DFT results

r2SCAN+rVV10//rev-vdW-DF2 gives the reaction Cu(acac)2* → Cu(acac)* + acac* on Al-terminated θ-CuAl2(001) precovered with 1.6 CH3CH(CH2)CH3 per nm² (1.83 nm² cell, acac: acetylacetonate) (remark: the same calculation in rev-vdW-DF2 missed its lab check on clean surfaces' barriers; the surface itself rearranges; counts from the reactant's rearranged layer; the clean surface's value is doubtful; it binds differently on the clean surface) a change in apparent activation energy relative to the clean surface, both measured from the gas phase of -0.79 eV. DD-PBE0 on HSE06 geometries predicts that Co at the Si position (CoSi) in beta-silicon carbide (3C polytype, charge -1, spin 2, about D2d symmetry, nucleus: Si with 4 C at 1.88 to 1.89 Å, 6.16 Å from the atom with the most spin, mean of 4 alike) has an atomic spin population (Voronoi partitioning) of 0.002 electrons. r2SCAN+rVV10 predicts that the etch step (*Si)3Si(OH) + H2O(g) + H2O(g) → (*Si)2Si(OH)2 + *SiH + H2O(g) (H2O breaking the Si-Si back bond, with a second H2O as the proton's relay) on Si(111), with one OH on each top Si atom (1.15 nm² cell) (remark: the saddle covers only a later part of the step) has a zero-point energy correction to the barrier relative to the adsorbed reactant of -0.19 eV and a ΔE_ZPE of the transition state vs. separated reactants of 0.06 eV. r2SCAN ΔSCF on r2SCAN+rVV10 geometries predicts that a surface Co atom (bonded to H and 9 Co, and to B of the adsorbate; 0.1 Å above the adsorbate-free surface's top heavy atom; one of 2 alike) beside the adsorbed product of the step B2H6 → H* + B2H5* (B2H6 dissociates at its B-H bond) on bare Co(0001) slab (adsorption density 1.19 nm⁻²) (remark: its lab check passed, but had no case like this; its calibration, in a metal, may not carry over; the product may have lower forms; about the mean of a spin-split line) has a Co 2p3/2 core-level binding energy relative to EF (calibrated against one experimental peak) of 778.37 eV. harmonic transition-state theory on r2SCAN+rVV10//rev-vdW-DF2 gives MoO2I2* → MoOI2* + O* on Mo(321) already carrying 10.8 × 10¹⁴ H adatoms/cm² (surface cell area 1.11 nm²) (remark: the same calculation in rev-vdW-DF2 missed its lab check on clean surfaces' barriers; the layer rearranges into a higher form than its reference, and a lower one may exist; may be too fast, as any rise to the separated fragments isn't counted) a log10(sr) at 300 °C, with sr the reactive sticking coefficient without blocking by the layer of 0.0. hybrid DFT (HSE06) gives B on In's site in InAl3P4 (space group P-43m) (an ordered alloy) a stable dopant charge state q (the only one) of 0.00 e. DFT (r2SCAN) predicts that a Zn atom (bonded to 5 O at 2.02 to 2.35 Å) in amorphous In-Ga-Zn oxide (In:Ga:Zn = 5:1:6) (defect-free, quenched sample 5) (remark: such values missed their lab check; a learned potential made the glass; the sign means little, as η is near 1) has a ⁶⁷Zn C_Q of -13.8 MHz and an electric-field-gradient (EFG) asymmetry η of 0.99. optB88-vdW//rev-vdW-DF2 predicts that surface-bound Al(CH3)2Cl on aluminum-terminated NiAl(100) (remark: the same calculation in rev-vdW-DF2 missed its lab check) has an energy of adsorption (negative = exothermic) of -2.01 eV and a ΔEf [Al(s), CH4(g), HCl(g), H2(g) reference] of -2.08 eV. r2SCAN ΔSCF on r2SCAN+rVV10 geometries predicts that a C atom (in C2H5Zn; bonded to 2 H, C and Zn) of the adsorbed product of the step O-H* + ZnEt2 → O-ZnEt* + C2H6 on rutile SnO2(110) hydroxylated to 4.7 terminal OH and 4.7 bridging OH per nm² (adsorption density 0.78 nm⁻²) (remark: its lab check passed, but had no case like this; the product may have lower forms) has a binding energy Eb of the carbon 1s level with respect to the vacuum level of the surface without adsorbates (calibrated to one measured line) of 288.79 eV. DFT (r2SCAN) gives vacancy-mediated Ta diffusion in AlMo3 (space group Pm-3n) (substitutional on the Mo site, paired with V_Mo) (remark: not checked against measurements) a solute–vacancy binding energy (positive = attractive) of 0.17 eV. ωB97M-V/C-PCM//B3LYP-D4 predicts that Ge–O bond cleavage by HF in the germanium silicate cluster model GeF3-OSi(OH)3 in aqueous solution (3 additional explicit water molecules, 1 M etchant, associative mechanism) (remark: this method missed its lab check; no saddle was found, so a constrained structure stands in for it) has a ΔG of TS1 for Ge-O bond formation at 25 °C with respect to the separate reactants of 25.8 kJ/mol. r2SCAN+rVV10 with HSE06 band edges predicts that H at the Sb position (HSb) in ordered AlSb0.75As0.25 (space group P-43m) (chemically ordered alloy) (remark: such peaks were too low in GaN) has a PL band maximum ħω_max for radiative capture of a CBM electron in charge state +2 of 0.48 eV. ωB97M-V/SMD//B3LYP-D4 predicts that the second transition state in the aqueous cleavage of the Si-O bond of SiF3-OTi(OH)3 (a cluster model of a silicate of Ti) by F⁻ (3 further explicit waters, etchant at 1 mol/L, associative path; at this point: Si-O forms) has a Si-O Wiberg bond order (bond to the leaving group) of 0.69, an intrinsic atomic orbital (IAO) charge on the Si center of 2.01 e, an IAO-derived partial atomic charge on the O being displaced of -0.88 e and a WBI(Si–O, forming) of 0.08. HSE06 ΔSCF on r2SCAN+rVV10 geometries predicts that a Zn atom (in C2H5Zn; bonded to C, and to 2 N of the surface) of the adsorbed product of the step N-H* + ZnEt2 → N-ZnEt* + C2H6 on AlN(10-10), with one NH2 on each top Al and one H on each top N (coverage 1.08 per nm²) (remark: not checked against measurements; the product may have lower forms) has a Zn 2p3/2 XPS shift relative to Zn bonded to 2 C in diethylzinc vapor of -2.28 eV. RPBE//r2SCAN+rVV10 predicts that the reaction O-SiH3* + Me2NNH2 → O-SiH2(NHNMe2)* + H2 (co-reactant's ligand exchange; following O-H* + SiH3(NiPr2) → O-SiH3* + HNiPr2; the grafted Si is bonded to one O of the surface) on α-cristobalite SiO2(101) with 4.9 single silanols per nm² (1.63 nm² cell) (remark: r2SCAN+rVV10 missed its lab check on barriers) has a reaction barrier with respect to the adsorbed initial state of 1.39 eV, a TS energy relative to isolated reactants of 1.21 eV and an E(TS) − E(adsorbed products) of 1.64 eV. DFT (r2SCAN) gives a vacancy of Ge next to interstitial Li in diamond-cubic Ge (space group Fd-3m) (net spin 2 μB at charge -1 and 1 μB at charge -2) (remark: the spin is unsure; depends on the cell's size; the carrier changes its orbital on the way; less sure for a partly filled level; such barriers missed their lab check, and real ones can be far lower) a Marcus barrier for conduction-band electron capture by the -1 charge state of 0.22 eV and a Marcus activation energy for hole capture by the defect in charge state -2 of 0.35 eV. PBEsol on HSE06 geometries predicts that Ni at the Al position (NiAl) in sapphire (aluminum oxide) (q = -2, S = 1/2, approximately C1 symmetry) has a total net spin on aluminum atoms of 0.00 electrons, a total net spin on nickel atoms of 0.90 electrons and a total net spin on oxygen atoms of 0.10 electrons. r2SCAN ΔSCF on r2SCAN+rVV10 geometries predicts that a surface Ti atom (bonded to 5 O, and to N of the adsorbate; 0.9 Å below the adsorbate-free surface's top heavy atom) beside reacted Hf(NMe2)4 (split into C6H18HfN3 (on O and Ti) and C2H6N (on Ti)) on clean rutile TiO2(110) (adsorption density 0.87 nm⁻²) (remark: its lab check passed, but had no case like this; other products may be lower; less sure, as electrons probably drifted into a level that the hole pulls down; less sure for a transition metal in a compound) has a Ti 2p3/2 binding energy shift relative to the substrate peak of -0.38 eV and a Ti 2p3/2 XPS shift due to final-state effects, measured from the substrate's own peak of 0.05 eV. ωB97M-V//r2SCAN+rVV10 predicts that the reaction HfH2* + F* + H2(g) → HfH3* + HF(g) at a top Hf atom (originally bonded to 6 F) on glassy HfOF2 (1.39 nm² surface cell) (remark: not checked against measurements; one site of one small amorphous model) has a ΔE_uptake of the ligand of 1.36 eV. optB86b-vdW on r2SCAN geometries gives vacancy-mediated Ag diffusion in IrSi (iridium monosilicide) (space group Pnma) (at an Ir lattice site with a paired Ir vacancy, cell axes ordered b < a < c, rich limits bounded by the pure elements or by spontaneously forming vacancies, no competing compounds included) (remark: the same calculation in r2SCAN missed its lab check; an upper bound; diffusion in real samples may be far faster) an activation energy of diffusion with equilibrium vacancies, Ir-rich of 4.54 eV and an activation energy of diffusion with equilibrium vacancies, Si-rich of 3.25 eV. r2SCAN molecular dynamics predicts that the recoil ejection of O from the surface of chlorinated monoclinic HfO2(-111) bearing 2.3 terminal Cl/nm² and 6.9 μ-Cl/nm² (T = 0 K, cell area A = 1.31 nm², E_recoil = 13.65 eV, outward and ⊥ surface, O bound to 4 substrate Hf atoms, height −3.14 Å relative to the topmost atom, single trajectory) has a backward pull on the O atom 4.25 fs into the trajectory of 3.15 eV/Å, a backward pull on the O atom 8.78 fs into the trajectory of 5.31 eV/Å, a backward pull on the O atom 13.02 fs into the trajectory of 6.71 eV/Å, a backward pull on the O atom 19.13 fs into the trajectory of 3.97 eV/Å, a backward pull on the O atom 26.32 fs into the trajectory of 0.77 eV/Å and a backward pull on the O atom 32.56 fs into the trajectory of 1.42 eV/Å. LAK on r2SCAN geometries gives SiGe (F-43m) with V replacing 1.56% of the Ge atoms (3.7×10²⁰ cm⁻³) (ordered alloy, neutral dopants in a periodic supercell, undoped r2SCAN lattice parameters, without SOC) (remark: not checked against measurements) a ΔE on doping (lowest sublevel of the split CB edge, majority spin) of 0.025 eV, a percentage spectral weight in the lowest-lying majority-spin level of the split conduction band bottom of 77 %, an energy shift upon doping of the second-lowest majority-spin level of the split conduction band minimum of 0.151 eV and a spectral weight of the second-lowest CBM-derived level (majority spin) of 12 %. r2SCAN-D4/SMD//B3LYP-D4 predicts that the breaking of the Ga-O bond in a cluster model of Ga2O3, GaF2(H2O)-OGa(OH)2(H2O), on reaction with F⁻ in the aqueous phase (plus 3 explicit H2O, etchant conc. 1 M, route beginning with attachment of the incoming group to the metal) (remark: this method missed its lab check; includes the metal's uptake of water; the metal may hold too few waters; forms with a further bridge, which can be much lower, were left out) has a ΔGRC relative to isolated reactants (T = 25 °C) of -40.1 kJ/mol, a G(intermediate) − G(separated reactants) at 25 °C (bond intact, new non-aqua ligand on the metal) of -50.2 kJ/mol and a free energy of the product complex with respect to the isolated reactants at 25 °C of -42.6 kJ/mol. transition-state theory on rev-vdW-DF2//r2SCAN+rVV10 gives the reaction Al(CH3)2* → AlCH3* + CH3* (decomposition of an adsorbed fragment; the group's CH3 moves to a surface Si atom that is three or more bonds from its site, and its Al atom bonds to a surface Si atom that is two bonds from its site) at the two atoms of one dimer (Si-Al(CH3)2 and Si-CH3) on Si0.5Ge0.5(001)-(2×1) at the Si in-plane lattice parameter (ε = −2.0%), otherwise clean (2.36 nm² surface cell) (remark: r2SCAN+rVV10 missed its lab check on barriers; a state with two lone dangling bonds may have a lower, spin-polarized form; one random arrangement of the alloy; the surface rearranged as it relaxed) a base-10 logarithm of the rate constant (s⁻¹) at 400 °C, with the start of the path as the reference state of 8.9, a base-10 logarithm of the rate constant (s⁻¹) at 600 °C, with the start of the path as the reference state of 9.7, a base-10 logarithm of the rate constant (s⁻¹) at 800 °C, with the start of the path as the reference state of 10.2 and a base-10 logarithm of the rate constant (s⁻¹) at 1000 °C, with the start of the path as the reference state of 10.6.